1. W2Se3Te in C2/m, no. 12: PBE computed lowest direct bandgap 1.095 eV